## F1 O4 Ru1 Sr1 (C2/m)
r²SCAN shifted to the HSE06 gap results
long-wavelength limit of the optical refractive index n$_{∞}$: 2.01
electronic dielectric constant: 4.04
n at 589 nm: 2.03
birefringence Δn at long wavelengths: 0.098
birefringence (λ = 589 nm): 0.279
direct absorption edge (α = 1 μm⁻¹): 1.70 eV

## Rh6 Sc1 W1 (P4/mmm)
r²SCAN results
optical reflectivity R at 450 nm: 62 %
optical reflectivity R at 550 nm: 67 %
optical reflectivity R at 633 nm: 68 %
optical reflectivity R at 650 nm: 67 %

## Ge2 Pd1 Sc6 (P-62m)
r²SCAN results
CIE 1976 lightness: 71
colour parameter a*: -2
b* value: -2
C* (CIELAB color): 3

## C$_{10}$H$_{18}$O$_{4}$ (P-1)
r²SCAN with spin–orbit coupling results
valence-band spin splitting Δ$_{v}$: 0.00 meV
linear-in-k valence-band spin-splitting parameter: 0.00 eV Å
CB spin splitting: 0.00 meV
conduction-band spin-splitting coefficient α: 0.00 eV Å

## Co1 Si1 V1 (P2$_{1}$/m)
r²SCAN results
orbital-resolved DOS at E$_{F}$ for V 3d (eV⁻¹ per V atom): 0.70
orbital-resolved DOS at E$_{F}$ for Co 3d (eV⁻¹ per Co atom): 0.49
orbital-resolved DOS at E$_{F}$ for Si 3p (eV⁻¹ per Si atom): 0.061

## C8H19AlCl2N2 (P21, #4)
r²SCAN+rVV10 results
electron DOS mass m$_{de}$: 1.1 mₑ
N$_{c}$ at 300 K: 2.9e+19 per cm³
energy separation between the two lowest conduction bands: 0.55 eV
hole mass: 13 mₑ
m$_{h}$* (DOS): 8.9 mₑ
valence band effective density of states N$_{v}$ at 300 K: 6.7e+20 per cm³

## Au1 Rh2 Te3 Y6 (C2/m)
r²SCAN+rVV10 results
elastic modulus c$_{44}$: 35.9 GPa
elastic modulus c$_{55}$: 36.9 GPa
elastic modulus c$_{66}$: 33.9 GPa
elastic modulus c$_{15}$: -16.2 GPa
elastic modulus c$_{25}$: 17.1 GPa
elastic modulus c$_{35}$: 0.4 GPa

## B1 CaSe
GW (G₀W₀@r²SCAN) results
computed energy gap: 4.0 eV
measured: band gap 3.85 eV (NaCl type, single crystal, 2 K, indirect, X conduction band to Γ valence band)

## orthorhombic perovskite LaTmO$_{3}$
r²SCAN shifted to the HSE06 gap results
remark: 4f levels left out
direct absorption edge (α = 1 μm⁻¹): 6.53 eV
computed offset of the absorption onset above the band gap: 0.07 eV
direct absorption edge (α = 10 μm⁻¹): 6.74 eV
direct absorption coefficient at 589 nm: 0.00 per μm
ideal solar cell efficiency η (thickness L = 0.5 μm, direct absorption): 0.0 %

## Cl1 Dy2 I1 S2 (Pmm2)
r²SCAN+rVV10 results
in-plane electron mass: 0.70 mₑ
electron DOS mass m$_{de}$: 0.87 mₑ
N$_{c}$ at 300 K: 2.1e+19 per cm³
energy separation between the two lowest conduction bands: 0.33 eV
hole mass: 0.76 mₑ
effective hole mass in the layer plane: 0.51 mₑ

## Ag3 Bi1 Te3 (R-3)
HSE results
computed energy gap: 1.3 eV

## Bi1 P2 S7 Tl2 (C2/c)
HSE results
computed minimum direct energy gap: 2.89 eV
computed electronic band gap E$_{g}$ with SOC included: 2.21 eV
computed spin-orbit-corrected direct band-gap energy: 2.35 eV

## Mn1 Pt1 Rh14 (P4/mmm)
r²SCAN results
E$_{form}$: -0.1 eV/atom

## SnMoF6 (C2/m)
r²SCAN+U results
unsigned on-site spin magnetic moment (Mo, w/ SOC): 1.10 μB
total spin magnetization with SOC: 2.00 μB per formula unit

## Ag3 Ga1 Sn4 Sr2 (P-4m2)
r²SCAN results
Drude plasma energy ħΩ_p: 4.54 eV
RMS Fermi velocity: 8.53 ×10⁵ m/s
figure of merit ρ$_{0λ}$: 21.7 ×10⁻¹⁶ Ω m²
minimum plasma frequency: 1.72 eV
maximum plasma frequency: 5.42 eV
resistivity × MFP along the best axis: 15.5 ×10⁻¹⁶ Ω m²

## Ba4 Nb3 O12 Sr1 (Im-3m)
r²SCAN results
orbital-resolved DOS at E$_{F}$ for Ba 5d (eV⁻¹ per Ba atom): 0.053
orbital-resolved DOS at E$_{F}$ for Sr 4d (eV⁻¹ per Sr atom): 0.12
orbital-resolved DOS at E$_{F}$ for Nb 4d (eV⁻¹ per Nb atom): 1.30
orbital-resolved DOS at E$_{F}$ for O 2p (eV⁻¹ per O atom): 0.079